Computed values

r2SCAN+rVV10 and r2SCAN predicts that orthorhombic BiCa2MgSb (Cmc2_1, no. 36) (remark: signs depend on the cell's orientation) has a piezoelectric modulus d15 of -1.2 pC/N, a piezoelectric modulus d24 of -8.1 pC/N, a piezoelectric modulus d31 of 0.0 pC/N, a piezoelectric modulus d32 of -16.7 pC/N and a piezoelectric modulus d33 of 30.2 pC/N. r2SCAN+rVV10 and r2SCAN gives orthorhombic Cs5P3Si (Pnma, no. 62) a frequency of the strongest IR mode of 494 cm-1, a band strength A of the most intense IR absorption of 859 km/mol, a total infrared absorption intensity of 2802 km/mol and a maximum polar LO phonon wavenumber of 527 cm-1. r2SCAN predicts that triclinic BH4NO8P2Zn (P-1, no. 2) has a phonon cutoff frequency of 3434 cm-1, a highest zone-center longitudinal optical phonon frequency of 3434 cm-1, an average phonon frequency of 840 cm-1, a Debye characteristic temperature from the first moment of the phonon spectrum of 1611 K, a widest phononic band gap of 1412 cm-1 and a zero-point vibrational energy (ZPVE) of 156.2 meV/atom. r2SCAN gives half-Heusler CoSbZr (F-43m, no. 216) (absolute temperature 600 K) a frequency ω at which the normalized cumulative κ_L reaches 50% of 115 cm-1 and a frequency ω at which the normalized cumulative κ_L reaches 90% of 188 cm-1. r2SCAN+rVV10 and PBEsol+U predicts that triclinic Br6Li2PdTl (P-1, no. 2) has an ε(0) of 13.4. r2SCAN predicts that trigonal Hf5K4O12 (P-3m1, no. 164) (absolute temperature 600 K) has an a-axis lattice thermal conductivity of a single 100 nm grain of 2.2 W/m·K, a single-grain lattice thermal conductivity κ_l (b axis, 100 nm grain) of 2.2 W/m·K and a lattice thermal conductivity κ_L of an individual 100 nm crystallite along the c axis of 1.6 W/m·K. r2SCAN with spin–orbit coupling predicts that free holes in triclinic PS4Sr (P-1, no. 2) has a highest power factor normalised by the relaxation time at 300 K of 5.0 ×10¹⁰ W/(m K² s), a highest power factor normalised by the relaxation time at 600 K of 12 ×10¹⁰ W/(m K² s) and a highest power factor normalised by the relaxation time at 900 K of 17 ×10¹⁰ W/(m K² s). r2SCAN+U gives Ca2TiNbO6 (P21/m) a per-axis rms displacement of Ca atoms from equilibrium at 0 K of 0.049 Å, a per-axis rms displacement of Ti atoms from equilibrium at 0 K of 0.038 Å, a per-axis rms displacement of Nb atoms from equilibrium at 0 K of 0.031 Å and a per-axis rms displacement of O atoms from equilibrium at 0 K of 0.057 Å. r2SCAN gives orthorhombic AlCuS4Sn (Imma, no. 74) (absolute temperature 600 K) a lattice thermal conductivity along the a axis of 3.1 W/m·K, a κ_L along b of 3.1 W/m·K and a c-axis lattice thermal conductivity of 2.8 W/m·K. r2SCAN predicts that MgZnGeO4 (P4122) (at 300 K) has a cubic-to-harmonic force ratio in percent at classical thermal displacements of 15, a four-phonon percentage of the total scattering rate of heat-carrying phonons of 4 and a 100 × κ_C/(κ_P + κ_C) of 5. HSE06 with spin–orbit coupling gives free carriers (electrons) in monoclinic zinc diarsenide (P2_1/c, no. 14) a S (300 K, doping 1e+18 cm⁻³) of -281 μV K⁻¹, a S (300 K, doping 1e+19 cm⁻³) of -114 μV K⁻¹, a S (300 K, doping 1e+20 cm⁻³) of -74 μV K⁻¹ and a S (300 K, doping 1e+21 cm⁻³) of -36 μV K⁻¹. r2SCAN and r2SCAN+rVV10 gives TeS (P1) a refractive index for light polarized at θ = 85° from z and φ = 100° from x of 3.069, a refractive index for light polarized at θ = 78° from z and φ = 9° from x of 3.332 and a refractive index for light polarized at θ = 13° from z and φ = −147° from x of 3.861. r2SCAN gives Ba2AlSbO6 (Fm-3m) an O rms vibrational amplitude per axis at 0 K of 5.4 pm, an O rms vibrational amplitude per axis at 300 K of 7.2 pm, an Al rms vibrational amplitude per axis at 0 K of 4.6 pm, an Al rms vibrational amplitude per axis at 300 K of 6.5 pm, a Sb rms vibrational amplitude per axis at 0 K of 2.7 pm and a Sb rms vibrational amplitude per axis at 300 K of 4.7 pm. r2SCAN predicts that monoclinic AgAsS3Zn (Cc, no. 9) (absolute temperature 300 K) has a median heat-carrier MFP of 28 nm, a median phonon group velocity (heat-carrying modes) of 1.8 km s⁻¹ and a median relaxation time τ of the heat carriers of 11 ps. r2SCAN gives rhombohedral Cr3Cu2S8Ti (R-3m, no. 166) (absolute temperature 600 K) a cutoff frequency for 50% of the phonon heat transport in 100 nm grains of 60 cm-1 and a cutoff frequency for 90% of the phonon heat transport in 100 nm grains of 152 cm-1. r2SCAN predicts that half-Heusler lithium zinc phosphide (remark: signs depend on the cell's orientation) has a piezoelectric modulus d14 of 10.7 pC/N. HSE06 with spin–orbit coupling gives free holes in monoclinic BaGe2O7Zr (C2, no. 5) a highest power factor normalised by the relaxation time at 300 K of 14 ×10¹⁰ W/(m K² s), a highest power factor normalised by the relaxation time at 600 K of 24 ×10¹⁰ W/(m K² s) and a highest power factor normalised by the relaxation time at 900 K of 25 ×10¹⁰ W/(m K² s). HSE06 with spin–orbit coupling gives electrons in Ba2Cu3P4 (Ibam) a highest power factor normalised by the relaxation time at 300 K of 0.057 ×10¹⁰ W/(m K² s), a highest power factor normalised by the relaxation time at 600 K of 0.16 ×10¹⁰ W/(m K² s) and a highest power factor normalised by the relaxation time at 900 K of 0.14 ×10¹⁰ W/(m K² s). r2SCAN gives KCrSnS4 (Pm) a u_rms(K) along a at 298 K of 0.245 Å, a K rms displacement from equilibrium along b, ⟨u_b²⟩^(1/2), at 298 K of 0.131 Å, a square root of the c-axis mean-square displacement (MSD) of K at 298 K of 0.137 Å, a u_rms(Cr) along a at 298 K of 0.077 Å, a Cr rms displacement from equilibrium along b, ⟨u_b²⟩^(1/2), at 298 K of 0.076 Å and a square root of the c-axis mean-square displacement (MSD) of Cr at 298 K of 0.105 Å. HSE06 with spin–orbit coupling gives free carriers (electrons) in orthorhombic GaMg2N4P (Pmn2_1, no. 31) a S (300 K, doping 1e+18 cm⁻³) of -354 μV K⁻¹, a S (300 K, doping 1e+19 cm⁻³) of -169 μV K⁻¹ and a S (300 K, doping 1e+20 cm⁻³) of -49 μV K⁻¹. r2SCAN+U gives triclinic Bi2GaMnO6 (P1, no. 1) (remark: without LO-TO splitting) a top zone-centre optical mode of 681 cm-1. r2SCAN gives rhombohedral magnesium monosulfide (R3m, no. 160) (absolute temperature 300 K) a frequency ω at which the normalized cumulative κ_L reaches 50% of 91 cm-1 and a frequency ω at which the normalized cumulative κ_L reaches 90% of 168 cm-1. r2SCAN predicts that orthorhombic GaS6Y3 (Cmc2_1, no. 36) (absolute temperature 600 K) has a frequency ω at which the normalized cumulative κ_L reaches 50% of 46 cm-1 and a frequency ω at which the normalized cumulative κ_L reaches 90% of 107 cm-1. PBEsol with spin–orbit coupling predicts that orthorhombic Ba4Ga3Pt (Pmm2, no. 25) has a superconducting gap Δ of 0.44 meV, a relative spread of SC gap values of 37 %, a λ_L of 120 nm, a coherence length in the superconducting state of 71 nm, a phonon-enhanced Sommerfeld coefficient of 29 mJ/(K² mol of formula units) and a D(E_F) including both spins of 0.85 per eV per atom.